At the PBEsol on HSE06 geometries level, C on O's site with added H (charge +7; 2.8 Å into the amorphous InGaZnO4 from the interface; nearest its centre are O at 1.7 Å, O at 1.7 Å and H at 1.8 Å) in a stack of amorphous Al2O3 on amorphous InGaZnO4 (remark: atoms' shifts narrowly missed their lab check; one small model of the interface; includes a wider rearrangement of the stack; an unsure alignment; atoms move off their sites) shows a defect-induced O 1s XPS binding energy shift in the initial-state approximation for the one atom of the lower-valued of 2 types located 1.7 Å from the center of the defect of 2.57 eV, a defect-induced initial-state O 1s binding-energy shift for one atom 1.7 Å from the defect center (higher-valued of 2 site types at that distance) of 3.71 eV, an initial-state shift in the 2p binding energy of one gallium atom caused by the defect centered 1.9 Å away of 2.14 eV, an initial-state shift in the 1s binding energy of one oxygen atom caused by the defect centered 2.0 Å away of 1.85 eV, an initial-state shift in the 1s binding energy of one oxygen atom caused by the defect centered 2.4 Å away of 1.07 eV and an initial-state shift in the 2p binding energy of one gallium atom caused by the defect centered 2.6 Å away of 1.61 eV. According to PBEsol on HSE06 geometries, an O vacancy with added 2 H (charge +4; 2.0 Å into the amorphous InGaZn4O7 from the interface; nearest its centre are H at 0.8 Å, O at 1.3 Å and O at 1.5 Å) in a stack of a-HfO2/a-InGaZn4O7 stack (remark: atoms' shifts narrowly missed their lab check; one small model of the interface; includes a wider rearrangement of the stack; the passivant doesn't stay bonded at the defect) has an initial-state shift in the 1s binding energy of one oxygen atom caused by the defect centered 3.0 Å away of 0.42 eV, an initial-state shift in the 1s binding energy of one oxygen atom caused by the defect centered 3.1 Å away of 0.54 eV, an initial-state shift in the 3d binding energy of one indium atom caused by the defect centered 3.6 Å away of 0.50 eV, an initial-state shift in the 2p binding energy of one gallium atom caused by the defect centered 3.8 Å away of 1.00 eV, an initial-state shift in the 1s binding energy of one oxygen atom caused by the defect centered 4.2 Å away of 1.27 eV and an initial-state shift in the 2p binding energy of one zinc atom caused by the defect centered 4.4 Å away of 0.57 eV.